Sn3PtS3Se3Te2 (Pm, monoclinic) by PBE (remark: doubtful: it includes the strain energy of another functional's geometry) → E_mix (ref. Pt4S3Se3Te2 and Sn4S3Se3Te2, both Pm) 5.788 meV per atom